First-principles data

2H-vanadium ditelluride by r2SCAN+rVV10 -> shear modulus 20 GPa, Young's modulus 50 GPa
monoclinic CuGa2O2(PO4) in C2/c, gap: HSE06, wavelength: 589, thickness: 500 by r2SCAN with independent particles and HSE06's gap, at long wavelengths -> long-wave refractive index by independent particles 1.53, long-wave birefringence by independent particles 0.093
orthorhombic BaAcSiO3N in Pnma by HSE06 -> calculated least direct gap 4.10 eV
Hg2Ta2O7 in Fd-3m by r2SCAN+rVV10 for the defects, against the other code's G0W0 band edges -> p-type doping limit above G0W0's valence-band top 1.82 eV, n-type doping limit below G0W0's conduction-band bottom -1.02 eV
triclinic copper tungstate, start: r²SCAN by DFT (r2SCAN) -> band gap of the r2SCAN run from which G0W0 starts 1.16 eV
In16Ga3Sb25 in P3m1, no spin by r2SCAN+rVV10 -> energy of formation -0.14 eV/atom
FeB4 in Pnnm by r²SCAN (remark: the magnetic order is undecided) -> largest atomic moment 0.13 μB, magnetisation 0.06 T, size of the spin polarisation at Fermi level 58 %, lead of parallel spins over the best other order 2 meV per magnetic atom
monoclinic vanadium(II) phosphate in P2_1/c, ion: Cu, by: interstitial, directions: 1 by a learned potential (on structures that it relaxed and DFT didn't) -> migration barrier for interstitial Cu along the easiest path, by a learned potential 2.50 eV
PrC12Br2 in C2/m by r2SCAN+rVV10 -> shear modulus 64 GPa, Young's modulus 156 GPa
monoclinic ScMo2O6 in P2_1 by r2SCAN+U -> shear modulus 96 GPa, Young's modulus 250 GPa
cubic Ta3Ru in Pm-3n by r²SCAN -> net moment 0.00 μB/atom
orthorhombic Mg6AsPN2 in Imm2 by r2SCAN+rVV10 -> calculated band gap 2.06 eV
cubic ScNi4Sn in F-43m, (100) facet, spin-restricted by r²SCAN -> surface energy 1.76 J/m2
monoclinic Al2SnF8 in P2/c by r²SCAN -> net moment 0.00 μB/atom
tetragonal TiNi2Si2 in I4/mmm by r²SCAN -> volume 12.7 Å³/atom
rhombohedral MgAs2N4 in R-3 by r²SCAN -> energy of formation -0.02 eV/atom
tetragonal NaCa3MgRu2Si2 in P4/nmm by a learned potential, on slabs that it relaxed and DFT didn't -> mean surface energy of the equilibrium shape, from slabs that a learned potential relaxed and DFT didn't 0.52 J/m², share of the equilibrium shape on its main form of face, from slabs that a learned potential relaxed and DFT didn't 69 %, flatness of the equilibrium shape, from slabs that a learned potential relaxed and DFT didn't 4.25, elongation of the equilibrium shape, from slabs that a learned potential relaxed and DFT didn't 1, sphericity of the equilibrium shape, from slabs that a learned potential relaxed and DFT didn't 0.66
orthorhombic YTcN2 in Pnma, (103) facet by r²SCAN -> adsorption energy of whole CH4 in r2SCAN -0.24 eV
orthorhombic BaCe2O4 in Pnma by r²SCAN -> calculated band gap 0.00 eV
monoclinic Ba5SrMg2Si4O16 in P2/c by r²SCAN -> volume 14.1 Å³/atom
orthorhombic Mg3In2AlP3Se2S in Pmc2_1 by r2SCAN+rVV10 -> energy of formation -0.97 eV/atom
monoclinic Be4HfN4 in P2/c by r²SCAN -> net moment 0.00 μB/atom
trigonal NaScZr2B5 in P-3m1 by r²SCAN -> mean surface energy of the equilibrium shape 0.89 J/m², share of the equilibrium shape on its main form of face 74 %, elongation of the equilibrium shape 1
cubic Rh2FeGa in Fm-3m by r²SCAN -> volume 13.4 Å³/atom